DFT (PBE) predicts that orthorhombic Sc2GaN3 [Immm, No. 71] has a lowest optical phonon at the zone centre (negative if imaginary) of 69.58 cm⁻¹ and a mean electronic relative permittivity of 9.788.
PBE+U predicts that orthorhombic GdTlVO4 [Pnma, No. 62] has a lattice constant a of 7.072 Å, a lattice constant b of 6.133 Å and a lattice constant c of 9.861 Å.
SCAN predicts that monoclinic HfZrS4 [Pc, No. 7] has a hole mass (harmonic mean over directions) of 0.523 m_e.
DFT (PBE) predicts that orthorhombic RuNiAg [Fmm2, No. 42] has a net magnetic moment of 0.5 μB per atom.
RPBE predicts that rhombohedral RuNiSi4 [R-3m, No. 166] (remark: doubtful: it includes the strain energy of another functional's geometry) has a formation energy of -0.2 eV per atom.
DFT (PBEsol) gives cubic NiHg4 [Im-3m, No. 229] a volume of 22 Å³ per atom.
HSE06 hybrid DFT gives monoclinic ZrS3 [P21/m, No. 11] (on the lattice of ZrSe3) a calculated smallest direct gap of 2.189 eV. When unstrained ZrS3 (ZrSe3 type, P21/m) is measured, the smallest direct gap is 2.57 eV (single crystal, E perpendicular to b, optical absorption).
rSCAN predicts that trigonal GaAlAsSb [P3m1, No. 156] has a hole mass (harmonic mean over directions) of 0.171 m_e.